{"compound": "P63mc phase of ZnO incorporating 2.6×10²¹ S atoms per cm³ in place of 6.25% of its O atoms", "system": "regularly spaced neutral dopants, constrained to the pristine r2SCAN cell, no SO coupling", "method": "HSE06 on r2SCAN geometries", "remark": "not checked against measurements; the valence band edge is ill-defined", "calculated mean energy of the S p level in the gap (above the valence band edge) [eV]": 0.34, "calculated bottom of the S p level in the gap (above the valence band edge) [eV]": 0.28, "calculated top of the S p level in the gap (above the valence band edge) [eV]": 0.51, "S p gap-state occupancy [%]": 100, "share on S of the S p level in the gap [%]": 30}
{"compound": "bond scission of adsorbed AlH(CH3)2Cl that gives AlH(CH3)Cl* and CH3* on the Al-terminated (100) surface of RuAl", "method": "r2SCAN+rVV10//rev-vdW-DF2", "remark": "this method puts whole depositions too far uphill", "reaction energy E_rxn, non-interacting separate adsorbates [eV]": 0.06}
{"compound": "gas-phase dissociative ionization e⁻ + Al(OiPr)3 → Al(OiPr)2 + OiPr⁺ (rearranged) + 2 e⁻", "method": "ωB97M-V//ωB97X-D3(BJ)", "remark": "not checked against measurements", "thermochemical threshold Eth(0 K) [eV]": 10.65}
{"compound": "Au_3 on low-temperature (α) cristobalite SiO2(101), 4.9 F·nm⁻²", "system": "no chemical reaction with the support", "method": "r2SCAN+rVV10", "remark": "this method missed its lab check; the flat form isn't level", "energy of the heaped or upright form less the flat-lying form [eV]": -0.13}
{"compound": "aqueous reaction SiF3-NHSiH3 + F⁻ + NH4⁺ (Si–N cleavage, silicon nitride cluster model)", "system": "3 additional explicit water molecules, 1 M preassociated etchant, associative pathway", "method": "PBE0-D3(BJ)/SMD//B3LYP-D4", "remark": "this method missed its lab check", "free energy of the pre-reaction complex with respect to the isolated reactants at 25 °C [kJ mol⁻¹]": 15.9, "G_rel of the 1st TS (forming Si–F bond, 25 °C, zero at separated reactants) [kJ mol⁻¹]": 20.4, "ΔG of the first intermediate (adduct) vs. separated reactants at 25 °C [kJ mol⁻¹]": -28.1, "Gibbs free energy change from the separated reactants to the second intermediate, an adduct, at 25 °C [kJ mol⁻¹]": 11.7, "free energy of the third activated complex (H transfer) relative to the sum of the individual reactant free energies at 25 °C [kJ mol⁻¹]": 7.8, "G(INT3, adduct) − G(separated reactants) at 25 °C [kJ mol⁻¹]": -19.9}
{"compound": "amorphous HfO2 surface with an OH density of 6.7 nm⁻²", "system": "(cyclopentadienyl)trimethoxohafnium adsorbed on a full inhibitor layer of bis(dimethylamino)dimethylsilane (bound by SiMe2(NMe2)2 + H* → SiC4H12N* + C2H7N; 1.7 per nm²), less one molecule per cell,, 1.19 nm² surface unit cell", "method": "HSE06-D3(BJ)//r2SCAN+rVV10", "remark": "not checked against measurements; one patch of a glass that a learned potential made", "molecular ΔE_ads (negative for binding) [eV]": -2.01}
{"compound": "In-Zn-O in the amorphous phase (In:Zn at. ratio 1:3)", "system": "O atom (bonded to 1 In and 3 Zn; 2.77 Å from the defect) at interstitial H (charge +1; as a hydroxyl; nearest metals Zn at 2.5 Å, Zn at 2.5 Å, Zn at 2.6 Å, Zn at 2.6 Å and Zn at 2.6 Å)", "method": "DFT (r2SCAN)", "remark": "not checked against measurements; a learned potential made the glass; includes a lasting rearrangement of the glass; without the cell's charged background, about 0.2 eV higher per unit of positive charge; with the core hole its sign may differ", "O 1s BE shift (initial state only) vs. mean O BE of the defect-free film [eV]": -0.30, "O 1s binding energy shift in the initial-state approximation, relative to the same atom without the defect [eV]": -0.15}
{"compound": "bare TiN(100) surface", "system": "reaction Hf(NMe2)4 → C8H23HfN4* + H* (by C-H scission, on the surface's metal atoms; Hf(NMe2)4 = tetrakis(dimethylamido)hafnium), A = 1.16 nm², P = 10 Pa", "method": "transition-state theory on r2SCAN+rVV10", "remark": "this method missed its lab check on sticking probabilities; crowded by its periodic images", "activation energy for reaction out of the adsorbed state from the Arrhenius equation at 250 °C [eV]": 0.82, "log10(ν / s⁻¹) of the reaction out of the adsorbed state at 250 °C": 12.3, "log10 of the first-order rate constant for reaction of the adsorbed species, in s⁻¹, at 250 °C": 4.4, "log10 of the rate constant of the reverse reaction in s⁻¹ at 250 °C": 5.1, "log10 of the probability of reaction per gas-surface collision at 250 °C": 0.0}
{"compound": "Rh thermal ALD on Rh(111) with RhCl3 as the precursor and CH3CH(CH3)OH as the co-reactant", "system": "doses: 10 Pa for 2 s then 100 Pa for 10 s, with 5 s purges", "method": "a mean-field microkinetic model on r2SCAN+rVV10//rev-vdW-DF2 (worse than guessing on published processes)", "remark": "this model missed its lab check; the slab's lower magnetic state isn't used; unlimited, CVD-like growth from an endless supply of gas", "net growth per cycle (GPC) of Rh at 300 °C [atoms/nm²]": 0.67, "net growth per cycle (GPC) of Rh at 400 °C [atoms/nm²]": 4.5}
{"compound": "gaseous IrCl(NH2)", "system": "name: amidochloroiridium", "method": "ωB97X-D3(BJ)", "remark": "a ground state's spin is unsure", "zero-point energy EZP [eV]": 0.721, "lowest normal-mode frequency (harmonic) [cm^-1]": 35, "highest harmonic vibrational frequency [cm^-1]": 3592}
{"compound": "interstitial N2 molecule in a-InGaO with In:Ga = 1:2", "system": "0 charge state, N2 molecule, neither N coordinated to a metal cation", "method": "DFT (r2SCAN)", "remark": "a learned potential made the glass", "internuclear separation of the bonded N–N pair [Å]": 1.096, "highest defect-mode frequency in the harmonic, fixed-host approximation [cm^-1]": 2359, "average net Bader charge on that N [e]": -0.06}
{"compound": "the reaction Mo(C6H6)(CO)3* → Mo(CO)3* + C6H6* on Mo(110) precovered with 11.4 O per nm²", "system": "1.75 nm² cell", "method": "rev-vdW-DF2", "remark": "this method puts whole depositions too far uphill; the layer rearranges into a higher form than its reference, and a lower one may exist; the layer has a lower arrangement that the search missed", "reaction energy E_rxn, non-interacting separate adsorbates [eV]": 0.35}
{"compound": "OH-terminated amorphous Al2O3 (7.2 OH nm⁻²)", "system": "B atom (bonded to 3 C, and to O of the surface) of intact adsorbed BMe3, coverage 0.90 × 10¹⁴ cm⁻²", "method": "PBEsol ΔSCF on r2SCAN+rVV10 geometries", "remark": "not checked against measurements; one small patch, and a learned potential made the glass; the surface is metastable, as it has a lower form", "core-level B 1s binding-energy shift (relative to B bonded to 3 C in gaseous BMe3) [eV]": -2.12}
{"compound": "In-Zn-O in the amorphous phase (In:Zn at. ratio 1:5)", "system": "Zn atom (neighbours O at 1.93, 1.94, 2.00 and 2.05 Å; nearest metal Zn at 2.85 Å; 2.49 Å from the defect) at interstitial H (charge +1; as a hydroxyl; nearest metals Zn at 2.5 Å, Zn at 2.5 Å, Zn at 2.6 Å, Zn at 2.7 Å and Zn at 2.8 Å)", "method": "DFT (r2SCAN)", "remark": "not checked against measurements; a learned potential made the glass; includes a lasting rearrangement of the glass; without the cell's charged background, about 0.2 eV higher per unit of positive charge; with the core hole its sign may differ", "Zn 1s BE shift (initial state only) vs. mean Zn BE of the defect-free film [eV]": 0.27, "Zn 1s binding energy shift in the initial-state approximation, relative to the same atom without the defect [eV]": 0.18}
{"compound": "rocksalt MgO", "system": "V(Mg)-Ti(Mg) complex, lowest-energy state along the hop path", "method": "hybrid DFT (HSE06)", "remark": "not checked against measurements", "defect relaxation volume for q = 0 [Å^3]": 0.9}
{"compound": "ferroelectric LiTaO3", "space_group": "R3c", "system": "Zr(Ta) center", "method": "DD-RSH-CAM", "distance between Zr and its nearest neighbor O in the +3 charge state [Å]": 1.92, "displacement of Zr from the lattice site in charge state +3 [Å]": 0.34, "distance between Zr and its nearest neighbor O in the -1 charge state [Å]": 2.01, "displacement of Zr from the lattice site in charge state -1 [Å]": 0.01}
{"compound": "Ta(HI)N(ads) on nitrogen-terminated ε-TaN(10-11)", "method": "rev-vdW-DF2", "remark": "this method missed its lab check", "ΔE_form (ref. Ta(s), HI(g), NH3(g), H2(g)) [eV]": -1.19}
{"compound": "Y–Te pair (neutral atoms, isolated)", "system": "CM-frame energies, classical scattering off the repulsive wall of the lowest electronic state found", "method": "scalar-relativistic LDA", "remark": "not checked against measurements", "cross section for momentum transfer at an energy of 100 eV [Å²]": 5.59, "cross section for momentum transfer at an energy of 300 eV [Å²]": 3.44, "cross section for momentum transfer at an energy of 1000 eV [Å²]": 1.88, "cross section for momentum transfer at an energy of 3000 eV [Å²]": 0.999}
{"compound": "In-Ga-Zn oxide (amorphous, 1:1:4 metal atomic ratio)", "system": "O atom (bonded to 1 In, 1 Ga and 1 Zn at 1.86 to 2.14 Å), quenched structure 4, no defects", "method": "HSE06 on r2SCAN geometries", "remark": "such values missed their lab check; a learned potential made the glass", "electric quadrupole coupling constant C_Q of the O-17 nucleus [MHz]": 4.98}
{"compound": "nickel silicide (NiSi)", "space_group": "Pnma", "system": "Si(i) center, interstitial void site, not a split interstitial, lowest-energy configuration found", "method": "PBEsol + dilute-defect thermodynamics", "remark": "not checked against measurements", "apparent defect formation energy at 300 °C, stoichiometric composition [eV]": 3.62, "E_f^eff (300 °C, 0.2 at.% excess Ni) [eV]": 4.48, "E_f^eff (300 °C, 0.2 at.% excess Si) [eV]": 2.40}
{"compound": "bare tetragonal W2N(001), of the β-Mo2N type", "system": "reaction SiMe3(NMe2) → SiMe3* + NMe2* (SiMe3(NMe2) = (dimethylamino)trimethylsilane), 1.46 nm² surface unit cell", "method": "r2SCAN+rVV10", "remark": "a structure isn't fully relaxed; the slab has a lower form", "dTS(Si–N) of the bond cleaved in the reaction [Å]": 1.96, "lower limit on the imaginary-mode wavenumber at the TS [cm^-1]": 114}
{"compound": "amorphous InGaZnO4 of low density (4.75 g/cm³)", "system": "O atom (bonded to 2 In, 1 Ga and 1 Zn at 1.92 to 2.25 Å), defect-free, quenched sample 4", "method": "HSE06 on r2SCAN geometries", "remark": "such values missed their lab check; a learned potential made the glass", "electric quadrupole coupling constant C_Q of the O-17 nucleus [MHz]": 2.68}
{"compound": "interstitial H near the interface of HfO2 on In-terminated InP(001)", "system": "0.1 Å into the amorphous HfO2 from interface 2, the lower cation-terminated (001) face of InP against HfO2, bonded to 1 O at charge +1, bonded to 1 O at charge -1, Fermi level at the VBM of InP, against H2 molecules", "method": "hybrid DFT (HSE06)", "remark": "one site in one model; the H stays a proton, with its electrons on the stack's own atoms; not checked against measurements", "ΔHf (q = 0) [eV]": 0.28}
{"compound": "chlorine-covered silicon (001)-2×1 surface with a single subsurface germanium atom immediately under the reacting site", "system": "reaction SiH4(g) + Cl* → H* + SiH3Cl(g) (exchange with a surface group; the two bonds swap partners) at a surface Si atom, surface cell area 2.36 nm²", "method": "ωB97M-V//r2SCAN+rVV10 with a CCSD(T) cluster correction", "remark": "not checked against measurements", "E_ads before reaction (negative = bound) [eV]": -0.15, "ΔE_rxn from the separated reactants to the separated products [eV]": -0.02, "pre-desorption reaction energy, from separated reactants to adsorbed products [eV]": -0.07}